Simulation summary

Formula; Symmetry; System; Theory; Result
titanium zinc antimonide Ti5ZnSb2; I4/mcm; -; r²SCAN+rVV10; "theoretical density 6.54 g cm⁻³; ΔE vs. competing phases -12 meV atom⁻¹; cohesive energy 4.50 eV/atom; electronic DOS g(EF) 0.69 per eV per atom"
calcium magnesium platinum oxide Ca18Mg5PtO24; P1; -; PBE0; "theoretical density 3.80 g cm⁻³; ΔE vs. competing phases 87 meV atom⁻¹"
palladium indium boride Pd8InB; P3m1; -; PBEsol; "theoretical density 11.28 g cm⁻³; ΔE vs. competing phases 21 meV atom⁻¹; electronic DOS g(EF) 0.62 per eV per atom"
ζ-C3Nb4; -; spin polarization neglected; r2SCAN; "theoretical density 7.74 g cm⁻³; cohesive energy 7.59 eV/atom; electronic DOS g(EF) 0.257 per eV per atom"
thallium scandium oxide TlSc5O8; C2/m; -; r2SCAN; "theoretical density 4.83 g cm⁻³; ΔE vs. competing phases 119 meV atom⁻¹; cohesive energy 6.61 eV/atom"
V5Se8; P-1; -; PBEsol; "theoretical density 6.35 g cm⁻³; ΔE vs. competing phases 10 meV atom⁻¹; electronic DOS g(EF) 0.55 per eV per atom"
yttrium hafnium nitride Y4HfN5; I4; -; r2SCAN; "theoretical density 7.22 g cm⁻³; ΔE vs. competing phases 12 meV atom⁻¹; cohesive energy 6.65 eV/atom; electronic DOS g(EF) 0.14 per eV per atom"
FLa2NSe; P2_1/m; -; r2SCAN; "theoretical density 5.87 g cm⁻³; ΔE vs. competing phases -18 meV atom⁻¹; cohesive energy 5.96 eV/atom"